DFT results

A complex of copper substituting for zinc and nitrogen substituting for oxygen (CuZn–NO) in zinc oxide (Q = +3, S = 1/2, point group ~Cs) was studied in DFT-HSE06 (remark: may be spin-contaminated), where its total net spin on copper atoms equals -0.48 electrons, its total net spin on nitrogen atoms equals 1.06 electrons, its total net spin on oxygen atoms equals 0.38 electrons and its total net spin on zinc atoms equals 0.04 electrons.
Copper substituting for hafnium (CuHf) in hafnon (hafnium silicate) (charge state +1, total spin 2, approximate point group C1) was studied in r2SCAN on HSE06 geometries (remark: a lower, rearranged state exists), where its total net spin on copper atoms equals 1.02 electrons, its total net spin on hafnium atoms equals -0.02 electrons, its total net spin on oxygen atoms equals 3.02 electrons and its total net spin on silicon atoms equals -0.03 electrons.